ωB97X-D3(BJ) predicts that gaseous NbCl5(NH3)⁻ (doublet, anion of: amminepentachloroniobium) has a largest Cl–Nb–N bond angle of 174 degrees. ωB97X-D3(BJ) predicts that gaseous NbCl4(NHMe)⁻ (doublet, anion of: tetrachloro(methylamido)niobium) has a largest Cl–Nb–N bond angle of 114 degrees.